| Crystal | Symmetry | Method | Average DOS within approximately ±0.4 eV of the Fermi level [states/eV per atom] |
|---|---|---|---|
| C2 Ge5 Hf1 Si6 | R3m, #160 | r2SCAN+rVV10 | 0.116 |